DFT results

compound & symmetry & theory & charge-current spin polarization P$_{j}$ (majority spin positive) [%] & ħω_p (minimum over directions) [eV] & maximum directional plasma frequency ω$_{p}$,max [eV] & ρλ [10⁻¹⁶ Ω m²] & best-axis ρλ product [10⁻¹⁶ Ω m²] & ρλ along the worst axis [10⁻¹⁶ Ω m²] \\
\hline
aluminum silicide Al$_{2}$Si & Fm-3m & r²SCAN & 0.00 & 8.77 & 8.77 & 8.4 & 8.4 & 8.4 \\